DFT results

| Formula | Functional | Eckart tunneling factor at the highest transition state (100 °C) | Eckart tunneling factor at the highest transition state (200 °C) | Eckart tunneling factor at the highest transition state (300 °C) | Eckart tunneling factor at the highest transition state (400 °C) |
|---|---|---|---|---|---|
| the gas-phase ligand exchange ReCl5 + Al(CH3)3 → Re(CH3)Cl4 + Al(CH3)2Cl | ωB97M-V//ωB97X-D3(BJ) | 1 | 1 | 1 | 1 |